Simulation summary

Crystal & Functional & Remark & Interfacial binding energy (E$_{b}$) [meV/Å²] & Separation between the two sheets [Å] & Interface dipole (ID) [eV] \\
\hline
CdPSe3 on In2Se3-tet & r2SCAN+rVV10 & - & 12.00 & 3.529 & -0.018 \\
SnSe2 on WTe2 & r2SCAN+rVV10 & unreliable, as it has next to no gap & 15.26 & 3.681 & 0.343 \\